DFT results

Compound & Space group & Functional & Remark & Magnetic moment [Bohr magnetons per atom] \\
\hline
LiGaTi$_{2}$O$_{6}$ (lithium gallium titanium oxide) & C2/m, No. 12 & GGA-PBEsol & - & 0.0 \\
LiBeP (lithium beryllium phosphide) & P6$_{3}$mc, No. 186 & r2SCAN+rVV10 & - & 0.0 \\
NaNbO$_{3}$ (sodium niobium oxide) & R3c, No. 161 & r2SCANh & - & 0.0 \\
Nd-Bi compound Nd$_{5}$Bi$_{3}$ & P6$_{3}$/mcm, No. 193 & r2SCAN+rVV10 & 4f moments left out & 0.0 \\
ZnIn$_{2}$SnAs$_{4}$ (zinc indium tin arsenide) & I$\bar{4}$, No. 82 & rev-vdW-DF2 & - & 0.0 \\
RbB18N18(N3) & Pm & r2SCAN+rVV10 & - & 0.0 \\
MgHg$_{3}$S$_{4}$ (magnesium mercury sulfide) & I$\bar{4}$2m, No. 121 & r2SCAN+rVV10 & - & 0.0 \\
Be2GeS4 & I-4 & r2SCAN+rVV10 & - & 0.0 \\
MgGe$_{2}$As$_{2}$Se$_{2}$ & R$\bar{3}$m, No. 166 & r2SCAN+rVV10 & - & 0.0 \\
Co5Ge3 & P-62m & r²SCAN & - & 0.3 \\
CuSbTeSe & P3m1, No. 156 & HSE & - & 0.0 \\
delafossite CuGaO2 & R-3m & r2SCAN+U+rVV10 & - & 0.0 \\
Pd$_{2}$BeSi (palladium beryllium silicide) & P2$_{1}$, No. 4 & r²SCAN & - & 0.0 \\
Mg-Ni compound MgNi & P4/mmm, No. 123 & GGA-PBEsol & - & 0.0 \\
FeNi8 & I4/mmm & r²SCAN & - & 1.0 \\
Hf$_{3}$Ti$_{2}$TaN$_{6}$ (hafnium titanium tantalum nitride) & C2/m, No. 12 & r²SCAN & - & 0.0 \\
alpha-As$_{2}$Te$_{3}$ & - & vdW-DF3-opt2 & - & 0.0 \\
Al$_{8}$Ti$_{8}$Ta$_{5}$Nb$_{3}$O$_{48}$ & P1, No. 1 & r²SCAN & - & 0.0 \\
Zn$_{3}$Ni$_{13}$O$_{16}$ (zinc nickel oxide) & Pm$\bar{3}$n, No. 223 & r2SCAN+U & - & 0.0 \\
LaSbSiO$_{6}$ & P312, No. 149 & r²SCAN & - & 0.0 \\
Na2YScSeS3 & R3m & r²SCAN & - & 0.0 \\
BaReOs$_{3}$Si$_{4}$ (barium rhenium osmium silicide) & P2$_{1}$/m, No. 11 & r²SCAN & - & 0.0 \\
Ag2ZnSnS4 & I-42m & r2SCAN+rVV10 & - & 0.0 \\
CdAl2SiN4 & Pc & r2SCAN+rVV10 & - & 0.0 \\
Bi$_{9}$Sb$_{4}$As$_{3}$ & R3m, No. 160 & r2SCAN+rVV10 & - & 0.0 \\
Ru$_{2}$Si (ruthenium silicide) & Pnma, No. 62 & r²SCAN & - & 0.0 \\
Sr$_{2}$YSb$_{3}$Te$_{8}$ & C2/m, No. 12 & r2SCAN+rVV10 & - & 0.0 \\
half-Heusler TiCoSb & F-43m & r²SCAN & - & 0.0 \\
Li2MgThS4 & I-42m & r²SCAN & - & 0.0 \\
Mg$_{3}$(BO$_{3}$)F$_{3}$ & P6$_{3}$/m, No. 176 & r2SCAN+rVV10 & - & 0.0 \\
w-BAs & - & HSEsol & - & 0.0 \\
Ti$_{4}$VB$_{2}$S$_{2}$ & Cmce, No. 64 & GGA-PBEsol & - & 0.0 \\